First-principles data

Compound & Symmetry & Functional & Density of states within about 0.2 eV of the Fermi level [states/eV per atom] \\
\hline
Mg₂Rh₄ZnSi & P4/mmm, #123 & AM05 & 0.307 \\